First-principles data

compound  space group  case  theory  remark  result
elementary step N2H4* → NH2NH* + H* on Br-covered Mo(110) with 3.6 preadsorbed Br atoms per nm²  -  1.12 nm² cell  rev-vdW-DF2  -  N-H distance in the transition state (breaking bond) 1.42 Å; magnitude of the transition state's imaginary frequency (rigid slab) 1330 cm-1; net Bader charge on the adsorbate in the transition state -0.36 e; zero-point correction to the forward barrier -0.23 eV
amorphous In-Ga-Zn oxide (In:Ga:Zn = 1:4:1)  -  O atom (bonded to 3 Ga; 3.71 Å from the defect) at interstitial H (charge -1; as a hydroxyl; nearest metals Ga at 2.4 Å, Zn at 2.5 Å, Zn at 2.5 Å, Ga at 2.8 Å and In at 3.0 Å)  LAK on r2SCAN geometries  such values missed their lab check; a learned potential made the glass; it may ionize in a larger cell; metals trap two of the electrons, and in HSE06 such forms are almost never as stable as charge +1  quadrupole coupling C_Q of ¹⁷O 4.57 MHz
interstitial O near the a-Al2O3/a-InGa3Zn2O8 interface  -  6.4 Å into the amorphous InGa3Zn2O8 from interface 2, bonded to 1 O at charge +2, bonded to 1 Ga + 2 In + 1 Zn at charge -2  DFT-HSE06  one site in one model; this method missed its lab check  isotropic O-17 hyperfine coupling of the atom with the most spin (charge state +2) -44.0 MHz
cerium-doped Hf0.5Zr0.5O2 in the polar Pca2_1 phase, Ce on 6.25% of cation sites  -  (001) film at -3% biaxial strain, one quasi-random Hf15Zr15Ce2O64 cell, uniform polarization reversal through the tetragonal structure  r2SCAN+rVV10  not checked against measurements  switching barrier 53.6 meV per formula unit; energy of the reversed state relative to the start, with the dopants left in place 2.7 meV per formula unit; spontaneous polarization (half the charge switched along c) 60.5 μC/cm²
Ru/Cu(111) surface alloy with 0.25 ML Ru in the top layer  -  -  RPBE  the slab's magnetism may be an artefact; the added element's arrangement is assumed  work function 4.7 eV
dried amorphous SiO2, with strained, exposed Si and 1.4 free OH per nm²  -  C atom (in C5HF6O2; bonded to 3 F and C; C-F 1.33 to 1.35 Å, C-C 1.52 Å) of reacted hexafluoroacetylacetone (enol) (split into C5HF6O2 (on Si) and H (on O)), coverage 0.69 per nm²  PBEsol ΔSCF on r2SCAN+rVV10 geometries  not checked against measurements; one small patch, and a learned potential made the glass; the surface is metastable, as it has a lower form; other products may be lower  core-level C 1s binding-energy shift (relative to C bonded to 3 F and C in gaseous Hhfac, 1.32, 1.34, 1.35 and 1.54 Å from its heavy neighbours) -0.35 eV
the reaction Ti(NH3)I* → TiI* + NH3* on N/Ti-terminated TiN(100)  -  -  harmonic transition-state theory on r2SCAN+rVV10//rev-vdW-DF2  the same calculation in rev-vdW-DF2 missed its lab check on barriers  log10 of the forward rate constant in s⁻¹ (200 °C) 7.8; log10 of the forward rate constant in s⁻¹ (300 °C) 8.6; log10 of the forward rate constant in s⁻¹ (400 °C) 9.2; log10 of the backward rate constant in s⁻¹ (300 °C, per site at unit coverages) 11.3
Ba/Ta co-substituted rutile TiO2 (1 Ba and 2 Ta per 8 f.u., each replacing one Ti)  -  lowest arrangement found, stress-free, space group Cm, the ideal rutile cell's axes a ≤ b  r2SCAN+rVV10  not checked against measurements; the rutile cell is probably only metastable; the rutile cell is partly reconstructed; undoped rutile TiO2 comes out much too soft; includes local shifts around the defects  mean polar displacement of Ti along a 0.127 Å; mean polar displacement of Ti along b 0.127 Å; mean polar displacement of Ti along c 0.086 Å; ionic polarization from formal charges 28.0 μC/cm²
a-Al2O3 with a surface OH coverage of 7.2 per nm²  -  reaction C2H5O* + H* → EtOH at a full inhibitor layer of ethanol (bound by EtOH + OH* → C2H5O* + H2O; 5.4 per nm²), 1.11 nm² cell  r2SCAN+rVV10  one patch of a glass that a learned potential made; the slab has a lower form  Bader charge of the reacting Al atom at the transition state 2.59 e; Bader charge of the reacting H atom at the transition state 0.61 e
gaseous InH2(PMe3)  -  name: dihydrido(trimethylphosphine)indium  ωB97M-V//ωB97X-D3(BJ)  not checked against measurements  adiabatic electron affinity 0.94 eV
amorphous In-Ga-Zn-O (In:Ga:Zn = 1:1:4)  -  O vacancy holding two H (charge +1; as two H on metals; the missing O was bonded to 1 In and 3 Zn; nearest metals Zn at 1.8 Å, Zn at 1.9 Å, Zn at 2.1 Å, In at 2.6 Å and Ga at 3.2 Å)  DFT-r2SCAN  not checked against measurements; a learned potential made the glass; this form is never the stable one in HSE06  standard deviation of the whole ESR pattern from In, Ga and H hyperfine splittings 11.5 mT; standard deviation of the whole ESR pattern from In, Ga and H hyperfine splittings (without the nucleus that adds most) 5.9 mT; participation ratio of the spin (as a share of a cell of about 160 atoms) 0.061
the aqueous equilibrium [TiO(H2O)5]²⁺ + C3H4O4 ⇌ [TiO(C3H4O4)(H2O)4]²⁺ + H2O  -  ligand, in any protonation state: malonate  ωB97M-V/SMD//B3LYP-D4 with 12 explicit outer waters plus a DLPNO-CCSD(T) correction found without them  not checked against measurements, and ωB97M-V/SMD's mean absolute error on binding constants is 1.8 log units  log10 of the equilibrium constant at 25 °C -0.8
gas-phase dissociative ionization e⁻ + Si(NEtMe)(OMe)3 → Si(OMe)3 + NEtMe⁺ (rearranged) + 2 e⁻  -  -  ωB97M-V//ωB97X-D3(BJ)  not checked against measurements  thermochemical threshold energy at 0 K 9.63 eV
4H-silicon carbide  -  Zn substituting for C, on the 2b site with 4 Si neighbours at a mean 1.88 Å  DFT-r2SCAN  this charge state isn't settled  Bader charge of the Zn atom (defect charge +2) -0.47 e; Bader charge of the Zn atom (defect charge +1) -0.58 e; Bader charge of the Zn atom (defect charge 0) -0.80 e
N2/NiAl(110) adsorption system with a bare substrate  -  coverage 1.08 per nm², intact  RPBE  -  shortest bond from adsorbate N to surface Ni 1.88 Å
indium phosphide (InP)  -  interstitial H atom complexed with C substituting for P, charge 0, C3v symmetry  RPBE at r2SCAN's lattice  -  bond length H-C (at the defect, 64-site cell, one k-point) 1.113 Å
amorphous SiN:H network in which H makes up 20% of the atoms (Si44N62H26 cell)  -  one CO molecule, at one cell's lowest site, centred 2.11 Å from the nearest atom of the undisturbed glass, closest contact C to H 2.05 Å  rev-vdW-DF2 on r2SCAN+rVV10 geometries  not checked against measurements; the glass is a bond-switching model; for the intact gas, which may also react with the glass  solution energy (from the free gas, negative if bound) 0.42 eV
Si0.5Ge0.5(100)-(2×1), with one Cl on each dimer atom  -  etch step Cl(g) → Cl (on its neighbour Si), with the surface's Ge-Si parted (the first reaction of Cl• near the Ge-Si dimer bond of (*Si)2(*SiCl)GeCl), at a site where one Si atom starts bonded to Cl at 2.04, Ge at 2.38, Ge at 2.39, Ge at 2.46 Å, 1.22 nm² cell  r2SCAN+rVV10  not checked against measurements; one random arrangement of the alloy; without the halogen atom's spin-orbit coupling  adsorption energy before reaction (negative if bound) -0.25 eV
HfO2:Ti (12.5 cat%) in the monoclinic P21/c phase  -  clamped to the polar phase's (001) plane at 0% biaxial strain, in its own lowest orientation, one quasi-random Hf28Ti4O64 cell  r2SCAN+rVV10  not checked against measurements  mean static permittivity (at fixed strain) 19.9; static permittivity normal to the film (at fixed strain, with its long axis along the film's normal and its twofold axis in the film's plane) 16.0; mean optical permittivity 4.88; lowest principal static permittivity (at fixed strain) 15.4; middle principal static permittivity (at fixed strain) 21.8; highest principal static permittivity (at fixed strain) 22.6
Si(110), with one H on each top Si atom  -  reaction SiH4 → SiH3* + H* (opening one of the surface's Si-Si bonds), 1.25 nm² cell, gas at 10 Pa  transition-state theory on rev-vdW-DF2//r2SCAN+rVV10  this method missed its lab check on sticking probabilities; the product can fall back, so it assumes a further step that takes 1 s; with estimated vibrations  log10 of the net rate per site in s⁻¹, ignoring competing reactions (150 °C) -25.9; log10 of the net rate per site in s⁻¹, ignoring competing reactions (250 °C) -20.9; log10 of the net rate per site in s⁻¹, ignoring competing reactions (350 °C) -19.2; log10 of the net rate per site in s⁻¹, ignoring competing reactions (450 °C) -18.2
hafnium diboride (HfB2)  No. 191  Cu substituting for B  RPBE on r2SCAN geometries  not checked against measurements; may not be converged with the cell's size  solution energy (against bulk Cu and bulk B) 2.46 eV
solid In(C5H10NOS)(Et)2 (C5H10NOS has SMILES CCN(CC)C(=O)[S-])  -  molecules joined by long bonds, space group P21/c, 4 formula units per primitive cell  rev-vdW-DF2  this method missed its lab check on differences between like compounds; melting and decomposition are ignored; this method overstates metal-organics' vapor pressures, on average over tenfold; this functional's sublimation energies depend on the pseudopotentials  log10 of the vapor pressure in Pa (25 °C) -2.6; log10 of the vapor pressure in Pa (50 °C) -0.9; log10 of the vapor pressure in Pa (100 °C) 1.7; log10 of the vapor pressure in Pa (150 °C) 3.7; sublimation temperature at a vapor pressure of 1 Torr 382 K
hydroxylated monoclinic HfO2(-111), with 2.3 terminal OH and 2.3 bridging OH per nm²  -  Ru atom (bonded to 4 O, and to 2 O of the surface) of intact adsorbed RuO4, coverage 0.76 per nm²  r2SCAN+rVV10  -  shortest bond length Ru-O 1.68 Å; longest bond length Ru-O 1.81 Å; shortest bond length Ru-O (to the surface) 2.14 Å; longest bond length Ru-O (to the surface) 2.30 Å; height above the adsorbate-free surface's top heavy atom 0.8 Å
hcp Ru(10-10) after random deposition of 7.6 O atoms per nm² and a subsequent anneal  -  mean of 2 samples, cut with its top layer 0.78 Å above the next, 92 Å² surface cell  PBEsol + Boltzmann transport  the same calculation in r2SCAN missed its lab check; the samples are probably one ordered structure  diffuseness 1 - p of electron scattering (share of drift momentum lost, 0 if specular) 0.798; added resistivity times thickness per surface of a thick film (averaged over current directions) 5.41 μΩ cm nm; added resistivity times thickness per surface of a thick film (current along [1-210]) 7.07 μΩ cm nm; added resistivity times thickness per surface of a thick film (current along [0001]) 3.75 μΩ cm nm
gaseous HfF4(PH3)⁻  -  doublet, anion of: tetrafluoro(phosphine)hafnium  ωB97X-D3(BJ)  -  zero-point energy 0.873 eV
isolated B⁰–Hf⁰ atom pair  -  lowest electronic state found, relative to the separate atoms  scalar-relativistic CCSD(T)  not checked against measurements  interaction energy (0.5 Å apart) 561.5 eV; interaction energy (0.6 Å apart) 315.4 eV
second transition state in the aqueous cleavage of the Si-Si bond of Si(SiH3)(OH)2-SiH3 (a cluster model of silicon) by NH3  -  3 further explicit waters, etchant at 1 mol/L, associative path; at this point: Si-Si breaks  ωB97M-V/SMD//B3LYP-D4  -  Si-Si Wiberg bond order (bond to the leaving group) 0.14; intrinsic atomic orbital charge on the central Si 1.44 e; intrinsic atomic orbital charge on the leaving Si -0.24 e
Si(111)–SiO2 interface model 2  -  O atom (bonded to 2 Si at 1.61 to 1.62 Å with an angle of 130°; 4.9 Å into the amorphous SiO2 from the interface) in a stack  PBEsol ΔSCF on HSE06 geometries  atoms' shifts narrowly missed their lab check; one small model of the interface  core-level O 1s binding-energy shift (relative to the mean line inside the amorphous SiO2) -0.19 eV; initial-state part of the O 1s shift (relative to the mean line inside the amorphous SiO2) -0.15 eV; final-state (screening) part of the O 1s shift (relative to the mean line inside the amorphous SiO2) -0.04 eV
unmodified ZrO2(-111) in the monoclinic phase  -  ordered monolayer of the phosphonic acid C11H25O3P (R-PO(OH)2 → RPO3H* + H*, R = undecyl, H* on a surface anion), 4.51 molecules per nm², 2 per cell  rev-vdW-DF2  this kind of calculation missed its lab check; such tilts were far too large; a proton has passed between the heads, so the equation gives their average form  mean tilt of the tails from the surface normal 39.5 degrees
germanium (Ge)  No. 227  Ga substituting for Ge at the (111) coherent twin boundary, charge 0, with its carrier, as in a heavily doped crystal, relative to its site in the bulk  r2SCAN (VASP)  not checked against measurements  site energy (1.2 Å from the fault's middle, in hexagonal stacking) -0.002 eV; site energy (2.1 Å from the fault's middle, in cubic stacking) 0.002 eV; site energy (4.5 Å from the fault's middle, in cubic stacking) -0.004 eV; site energy (5.3 Å from the fault's middle, in cubic stacking) -0.001 eV
Cu2Al3  P-3m1  interstitial N  RPBE + defect scattering theory  not checked against measurements  residual resistivity in the dilute limit (averaged over directions) 20.9 μΩ cm per at.%
ScAl7N8  No. 8  Cr substituting for Al, an ordered alloy, on the 2a site with 4 N neighbours at a mean 1.91 Å, in the growth that favours it most, with chemical potentials relative to the elements of 0 eV for Cr and -1.46 eV for Al  r2SCAN with HSE06 band edges  the host itself is unstable; the chemical potentials are unsure; an unsure finite-size correction; not checked against measurements  formation energy with Fermi level at valence band top (charge +3) -2.59 eV; formation energy with Fermi level at valence band top (charge -3) 16.15 eV